First-principles data

r2SCAN+rVV10 gives a surface Si atom (bonded to 3 Co and 3 Si, and to O of the adsorbate; 0.1 Å above the adsorbate-free surface's top heavy atom; one of 2 alike) beside intact adsorbed O2 on adsorbate-free CoSi$_{2}$(111) cut to expose an intact Si-Co-Si sandwich layer (coverage = 0.91/nm2) (remark: at best metastable, as a reacted form is lower; a bond of the surface opens) a minimum Si–Co bond length of 2.19 Å, a longest Si–Co bond length of 2.37 Å, a shortest Si–Si bond length of 2.42 Å, a longest Si–Si bond length of 2.58 Å and a distance from surface Si to the bonded O atom of the adsorbate of 1.70 Å.